We ran r2SCAN meta-GGA on a (100)-oriented surface of AuCsH3 (I4/mmm, #139) (6.2 Å film) and found that its surface energy is 0.16 J/m2.
When FeMnNi7Pt2 (Cm, #8) is calculated with GGA-PBEsol, the formation energy is -0.04 eV/atom.